Crystal; Space group; System; Theory; Remark; Result
rhodochrosite (CMnO₃); -; V_C⁰, 40 atoms per supercell; HSE06; -; "calculated energy gap between occupied and unoccupied states 0.000 eV; total spin magnetic moment of the cell 2 μ_B; highest spin magnetic moment among all atomic sites 4.605 μ_B"
(100) Rh₂Y₂Zn surface; Immm; 10.2 Å thick layer; PBEsol; -; specific surface energy 1.53 J/m^2
AlCTi₃; R3̄m; Cl_C, site fraction 1/7; r²SCAN; -; substitution energy 2.78 eV
Ba₃NiO₄; R3̄c; -; LDA+U; -; highest spin magnetic moment among all atomic sites 1.423 μ_B
tetrataenite (FeNi); -; Pb_Fe, site fraction 1/16; r²SCAN; -; "density of states within about 0.4 eV of the Fermi energy 0.619 states/eV per atom; spin polarization around the Fermi energy -52.29 %; highest spin magnetic moment among all atomic sites 3.055 μ_B"
CaLa₂Pd; -; thin (100)-oriented layer, ~11 Å thick, indexed on the ordered crystal's axes; PBEsol; -; "length of lattice vector a 6.409 Å; unit-cell parameter b 10.25 Å; nearest-neighbor distance averaged over all atoms 2.909 Å; z_max − z_min of the atomic positions 10.59 Å"
Ge₂SSn₂Te₃; Pm; V_Te⁰ (next to 1 Ge and 2 Sn), 32 atoms per supercell; HSE06; -; "calculated largest eigenvalue gap in the neighborhood of the Fermi level 0.949 eV; calculated energy gap between occupied and unoccupied states 0.949 eV"
(001) AlTi₈ surface; I4/mmm; 5.9 Å thick layer; PBEsol; -; work function φ 3.92 eV
K₂Pd₃Te₄; Fmmm; -; PBEsol; -; atomic volume 28.9 A^3/atom
As₃Ga₃In₂P₂; Cm; -; HSE06; -; "calculated largest eigenvalue gap in the neighborhood of the Fermi level 0.950 eV; calculated energy gap between occupied and unoccupied states 0.950 eV"
Ba3Hf3AsP5; Cm; -; PBEsol; -; formation energy -1.15 eV atom⁻¹
inverse spinel Al₂NiO₄; Imma; Ni_Al⁰ (6-fold site), 28 atoms per supercell; r²SCAN; -; "average nearest-neighbor outward relaxation at the defect site 0.104 Å; max. displacement of host atoms 0.157 Å"
(111) CrIr₃ surface; Pm3̄m; 8.7 Å thick layer; PBEsol+DMFT; -; "maximum dynamically screened moment of a d shell in the paramagnetic state 1.752 μ_B; maximum instantaneous local moment of a d shell 2.689 μ_B; quasiparticle mass enhancement 1.770"
SeTeZr; P6₃mc; 2D sheet, 5-layer; mBEEF; -; ionization potential (IP) 5.20 eV
Co₂GeLa₅; Fmmm; V_Ge⁰, 32-atom cell, μ_i = μ_i(pure element); HSE06; doubtful: it includes the strain energy of another functional's geometry; E_form 2.38 eV
AgAlS₄Zn₂; I4̄2m; Au_Zn, site fraction 1/8; WC; doubtful: it includes the strain energy of another functional's geometry; substitution energy 2.59 eV
LaNiSb₂; P4/nmm; Sbᵢ⁰, 32-atom cell, μ_i = μ_i(pure element); r²SCAN; -; E_form 2.34 eV
AlGaMgSe₂Te₂; P1; Br_Se (site 1 of 2), site fraction 1/10; PBEsol; -; "total spin magnetic moment of the cell 1 μ_B; highest spin magnetic moment among all atomic sites 0.217 μ_B"
(112̄0) BaLi₂Sb₂Sr surface; P3̄m1; 4.8 Å thick layer; r2SCAN+D3(BJ)-ATM; -; ionization potential (IP) 3.22 eV
P₂PdRhSr; I4̄m2; -; r2SCAN+rVV10; -; density of states within about 0.2 eV of the Fermi energy 0.578 states/eV per atom
A15 Mo3Al; Pm-3n; Ti substituting for Al, 1 in 8; PBEsol; -; substitution energy 0.80 eV
Be₈OS₇; Imm2; -; r²SCAN; -; "harmonic mean of the directional hole effective masses 0.767 mₑ; 50th-percentile optical transition energy 8.113 eV; excess enthalpy over a mechanical mixture of P42/mnm BeO and P42/mnm BeS 107.3 meV per atom"
hexagonal Si₃Ti₅; -; Lu_Ti (8-fold site), site fraction 1/20; r2SCAN+SOC; -; density of states within about 0.4 eV of the Fermi energy 0.654 states/eV per atom
Hf₅Zn; P4/mmm; -; PBEsol; -; "density of states within about 0.2 eV of the Fermi energy 1.182 states/eV per atom; arithmetic mean of the Voigt and Reuss shear moduli 50.42 GPa; E_Hill 131.3 GPa; elastic stiffness constant C11 180.2 GPa; elastic stiffness constant C12 60.64 GPa; elastic stiffness constant C13 94.27 GPa"